K4RhO5 in I4
functional: r2SCAN meta-GGA
nearest neighbours (Rh–O): 1.83 Å
nearest neighbours (K–O): 2.59 Å

Pd8CuTe2 in Immm
functional: r2SCAN meta-GGA
mean Bader charge (Pd): -0.12 e
mean Bader charge (Cu): 0.27 e
mean Bader charge (Te): 0.35 e

BaPd3Ge in Imma
functional: r2SCAN meta-GGA
nearest neighbours (Pd–Ge): 2.49 Å
nearest neighbours (Ba–Pd): 3.17 Å

MgAgZn in Immm
functional: r2SCAN meta-GGA
interband ε2 (3 eV): 8.7
interband ε2 (5 eV): 2.0